Calculated properties

Formula  Space group  Case  Method  Remark  Result
ScSH  P-6m2  (11-20) surface, 3.5 Å film  DFT-LDA  doubtful: it includes the strain energy of another functional's geometry  E_surf 1.17 J/m2
Mg2Cd3Se2Te3  I-4m2  Na substituting for Mg, 1 in 6  PBEsol+D3(BJ)  -  calculated widest DOS gap near the Fermi level EF 1.000 eV; calculated highest occupied to lowest unoccupied eigenvalue gap 0.000 eV
NbVO5  P21/m  (010) surface, 7.4 Å film  r2SCAN+D3(BJ)  -  VBM depth below vacuum 7.13 eV
Ga4Au2YCa  No. 38  neutral antisite gold on the calcium sublattice (Au_Ca), 32 atoms/cell  r2SCAN meta-GGA  -  average outward displacement of the defect's nearest neighbors -0.035 Å; largest host-atom relaxation distance 0.200 Å
Pt2PdSn6  P-3m1  (10-10) surface, 7.9 Å film  r2SCAN meta-GGA  doubtful  average DOS within approximately ±0.2 eV of the Fermi level 0.518 states/eV per atom
PdHfGe  No. 186  neutral antisite palladium on the germanium sublattice (Pd_Ge), 36 atoms/cell  r2SCAN+SOC  -  average DOS within approximately ±0.4 eV of the Fermi level 0.311 states/eV per atom
TiV2Mo  -  (110) film, about 9 Å thick, with Hf for the outermost Ti  r2SCAN meta-GGA  -  work function 4.42 eV
MnAuCs2Br6  No. 139  neutral cesium interstitial (Cs_i), 30 atoms/cell  PBE0  -  calculated widest DOS gap near the Fermi level EF 1.754 eV; calculated highest occupied to lowest unoccupied eigenvalue gap 0.000 eV; cell spin magnetic moment 13 μB; maximum local spin moment 4.346 μB
AlCuF6  No. 148  neutral aluminum-site vacancy (V_Al), 32 atoms/cell  RS-DDH  -  calculated widest DOS gap near the Fermi level EF 2.340 eV; calculated highest occupied to lowest unoccupied eigenvalue gap 2.340 eV; cell spin magnetic moment 5 μB; maximum local spin moment 1.274 μB
Al3CuRuCo  No. 139  -  PET-OMat-S (machine-learned potential)  -  compression modulus 160 GPa
AgPd4La2Sb3  No. 21  -  DFT (PBEsol)  -  average DOS within approximately ±0.4 eV of the Fermi level 0.441 states/eV per atom
ordered LiMg0.5Zn0.5N(11-20) slab  No. 160  slab thickness = 5.2 Å  r2SCAN+D4  -  E_surf 1.51 J/m2
AlCdAsSe  No. 160  -  r2SCAN meta-GGA  -  elastic constant C44 24.16 GPa; νH 0.305; longitudinal sound velocity vl (polycrystalline) 4.594 km s⁻¹; S-wave velocity of the polycrystalline material 2.434 km s⁻¹; Debye characteristic temperature from elastic data 275.6 K
Ca2Zn4Al3Sn  C222  -  MACE-MPA-0 (machine-learned potential)  -  G_VRH 30.45 GPa; Young's modulus E in the Hill approximation 76.70 GPa; largest normal-mode wavenumber at the simulation cell's Brillouin-zone center 231.8 cm-1; mixing energy relative to CaZn2Al2 and CaZn2Sn2 in the I4/mmm structure -0.859 meV atom⁻¹; νH 0.259; longitudinal sound velocity vl (polycrystalline) 4.603 km s⁻¹
rock-salt PbSe  Fm-3m  Mo substituting for Pb, 1 in 16  r2SCAN meta-GGA  doubtful  substitution energy E_sub 2.29 eV
In2ScS4  No. 74  neutral scandium interstitial (Sc_i), 28 atoms/cell  HSE06 hybrid DFT  -  average DOS within approximately ±0.4 eV of the Fermi level 0.153 states/eV per atom